Calculations on CMo$_{2}$Zn$_{2}$ [P$\bar{3}$m1] with r²SCAN+rVV10 yield a density of 8.31 g/cm³, an energy above competing phases of 103 meV/atom, a cohesive energy of 4.64 eV/atom and a states at Fermi level of 0.54 per eV per atom.
Calculations on FePdTi$_{2}$ [Fm$\bar{3}$m] with r²SCAN yield a density of 7.25 g/cm³, an energy above competing phases of 86 meV/atom, a cohesive energy of 4.84 eV/atom and a states at Fermi level of 1.21 per eV per atom.
Calculations on Co2Si [I4/mcm] with r²SCAN yield a density of 7.37 g/cm³, an energy above competing phases of 164 meV/atom, a cohesive energy of 4.84 eV/atom and a states at Fermi level of 0.27 per eV per atom. Experimentally, Co2Si (C37, Pnma) has a density of 7.28 g/cm³.
With r²SCAN, we obtain for AgOTi$_{2}$ [P$\bar{3}$m1] a density of 6.78 g/cm³, an energy above competing phases of 123 meV/atom, a cohesive energy of 5.14 eV/atom and a states at Fermi level of 0.46 per eV per atom.
Calculations on Ba$_{3}$ClF$_{5}$Hf$_{2}$KO$_{5}$Rb [P4/nmm] with r²SCAN+rVV10 yield a density of 5.82 g/cm³ and a cohesive energy of 5.94 eV/atom.
With r²SCAN, we obtain for CdSc$_{2}$Se$_{4}$ [Fd$\bar{3}$m] a density of 4.80 g/cm³, an energy above competing phases of -4 meV/atom and a cohesive energy of 4.38 eV/atom.
Calculations on Hf2Zr3N4 [P-3m1] with r²SCAN yield a density of 9.57 g/cm³, an energy above competing phases of 39 meV/atom, a cohesive energy of 7.17 eV/atom and a states at Fermi level of 0.45 per eV per atom.
Calculations on LiZnVO4 [R3] with r²SCAN yield a density of 3.43 g/cm³, an energy above competing phases of -20 meV/atom and a cohesive energy of 5.05 eV/atom. Measurements on LiZnVO4 (spinel, Fd-3m) find a density of 4.34 g/cm³ (high-pressure spinel form, X-ray density).
Calculations on tellurium disulfide (TeS$_{2}$) [Pbca] with rev-vdW-DF2 yield a density of 3.77 g/cm³.
With r²SCAN+rVV10, we obtain for GaHfSe$_{3}$ [C2/m] a density of 6.24 g/cm³, an energy above competing phases of 27 meV/atom and a cohesive energy of 4.74 eV/atom.
With r²SCAN, we obtain for CoFe$_{2}$NiPt$_{2}$ [Fdd2] a density of 13.27 g/cm³, an energy above competing phases of 74 meV/atom, a cohesive energy of 5.21 eV/atom and a states at Fermi level of 0.61 per eV per atom.
Calculations on Hf4AlPb2N2 [P63/mmc] with r²SCAN+rVV10 yield a density of 11.81 g/cm³, an energy above competing phases of 76 meV/atom, a cohesive energy of 6.12 eV/atom and a states at Fermi level of 0.31 per eV per atom.